First-principles data

PET-MAD (a learned potential, grain ang: 16, relaxed ang: 11) predicts that the S-doped Mo Σ3(111) grain boundary (interstitial sites 1 and 3 both occupied) has a segregation energy normalised per defect of -1.95 eV and a GB expansion eGB of 1.77 Å.
r²SCAN (VASP, on a learned potential's structure, cutoff ev: 450, mesh ang: 32, semicore: True) predicts that the (10-15) ruthenium grain boundary containing an interstitial carbon impurity in cavity 2 has a segregation energy normalised per defect of -1.36 eV.
HSE06 (our DFT code, on a learned potential's structure, coarse mesh) gives the (21-30) ruthenium grain boundary containing an interstitial oxygen impurity in cavity 1 a segregation energy normalised per defect of -2.26 eV.
r2SCAN predicts that a Σ5(310) grain boundary in Cu with S in hole 2 has a segregation energy normalised per defect of -0.97 eV, a specific grain-boundary energy of 0.199 J/m^2, a GB expansion eGB of 1.04 Å and a grain boundary specific resistivity of 0.892 fΩ m².